Compound & Symmetry & System & Method & Energy difference ΔE with respect to the unstrained lattice [meV/atom] & Uniaxial tensile stress (negative in compression) [GPa] \\
\hline
orthorhombic InGa$_{2}$As$_{3}$ & Imm2 & +3% strain applied along the [001] axis & SevenNet-0 (machine-learned potential) & 3.505 & 1.533 \\